Simulation summary

PET-OMat-S (machine-learned potential) predicts that neutral N in an interstitial position in IrFeV6 (space group Pm-3, #200) (32-site supercell, all Δμ = 0 relative to the elemental phases) has a defect formation energy of -0.19 eV.
r2SCAN gives the neutral Bi self-interstitial in BiIn2Te (space group R-3m, #166) (28-site supercell, all Δμ = 0 relative to the elemental phases) a defect formation energy of 1.59 eV.
HSE06 predicts that a neutral Mg-on-Au antisite defect (site 1 of 2) in Au6NiMg (space group P4/mmm, #123) (32-site supercell, all Δμ = 0 relative to the elemental phases) (remark: doubtful: it includes the strain energy of another functional's geometry) has a defect formation energy of -1.07 eV.
LDA predicts that a neutral Al-on-Cu antisite defect (site 4 of 4) in AlGa3Cu4Se8 (space group P1, #1) (32-site supercell, all Δμ = 0 relative to the elemental phases) (remark: doubtful: it includes the strain energy of another functional's geometry) has a defect formation energy of 1.20 eV.
MACE-MPA-0 (machine-learned potential) gives a neutral K vacancy in K2RuBr6 (space group C2/m) (36-atom cell, from the pure elements) a defect formation energy of 3.73 eV.
PET-MAD-S 1.6 (machine-learned potential) gives neutral C in an interstitial position in Ga10NiCoSc2 (space group P4/mmm, #123) (28-site supercell, all Δμ = 0 relative to the elemental phases) a defect formation energy of 1.72 eV.
r2SCAN+D4 predicts that neutral H in an interstitial position in Ca3Sb2S4Te2 (space group C2/m, #12) (33-site supercell, all Δμ = 0 relative to the elemental phases) (remark: doubtful: it includes the strain energy of another functional's geometry) has a defect formation energy of 1.75 eV.
r2SCAN gives a neutral As vacancy (site 4 of 4) in RbCdGeAs2 (space group P-1) (40-atom cell, from the pure elements) a defect formation energy of 1.75 eV.
r2SCAN+rVV10 predicts that neutral Xe in an interstitial position in ZrHfGe2As2 (space group P4mm, #99) (24-site supercell, all Δμ = 0 relative to the elemental phases) has a defect formation energy of 8.65 eV.
HSE06 predicts that the neutral Cs self-interstitial in CrMgCs2H6 (space group P-3m1, #164) (30-site supercell, all Δμ = 0 relative to the elemental phases) (remark: doubtful: it includes the strain energy of another functional's geometry) has a defect formation energy of 3.18 eV.
r2SCAN predicts that the neutral O self-interstitial in Sc4O (space group Pm-3m, #221) (in the oxygen-rich limit, using a cell of 35 atoms) has a defect formation energy of -6.62 eV.
MACE-MPA-0 (machine-learned potential) predicts that a neutral Cu vacancy in MnAu5Cu2 (space group Pbam) (32-atom cell, from the pure elements) has a defect formation energy of 0.49 eV.